Calculated properties

Q: What does LAK ΔSCF on r²SCAN geometries give for an O atom (of a hydroxyl; neighbours Zn at 2.02 Å (which has 4 O), In at 2.15 Å (6 O), In at 2.46 Å (6 O); H at 0.969 Å; 0.97 Å from the defect) at interstitial H (charge +1; as a hydroxyl; nearest metals Zn at 2.4 Å, In at 2.6 Å, In at 2.7 Å, In at 2.8 Å and In at 2.8 Å) in InGaZnO4 (amorphous, quench rate = 3 K/ps) (remark: a learned potential made the glass; without the cell's charged background, about 0.2 eV higher per unit of positive charge)?
A: The O 1s core-level binding energy shift relative to the O average in the defect-free film is 1.88 eV.